DFT results

At the r2SCAN+rVV10 level, monoclinic MoTe₂(001) on CsHgF₃(110) (remark: this method failed a lab check: work of separation) shows an ideal work of separation of 0.355 J m⁻². At the r2SCAN+rVV10 level, NbRuSb(110) on AlSb(110) shows an ideal work of separation of 2.25 J m⁻², a minimum interfacial distance of 2.66 Å and an interface dipole of 0.0720 eV. According to r2SCAN+rVV10, PtO₂(110) on cubic ZnS(110) has an ideal work of separation of 1.42 J m⁻², a minimum interfacial distance of 1.66 Å and an interface dipole of 2.19 eV. According to r2SCAN+rVV10, ZrGeO₄(001) on BAs(110), coincidence cell 2 has an ideal work of separation of 1.41 J m⁻², a minimum interfacial distance of 1.39 Å and an interface dipole of -0.489 eV. According to r2SCAN+rVV10, P6/mmm TaB2(10-12) on I-4 ZnIn2Te4(100) (remark: this method failed a lab check: work of separation) has an ideal work of separation of 1.80 J m⁻². At the r2SCAN+rVV10 level, Li(111) on Ni₃Ge(111) shows an ideal work of separation of 2.13 J m⁻², a minimum interfacial distance of 2.40 Å and a work function difference (film minus the substrate) of -2.13 eV. According to r2SCAN+rVV10, TiAlN₂(001) [rock salt (100)] on ZnTiO₃(101̄4) (remark: this method failed a lab check: work of separation) has an ideal work of separation of 2.01 J m⁻². According to r2SCAN+rVV10, RuB₂(110) on TiN(100), coincidence cell 2 has an ideal work of separation of 1.85 J m⁻², a minimum interfacial distance of 1.60 Å and a work function difference (film minus the substrate) of 2.24 eV.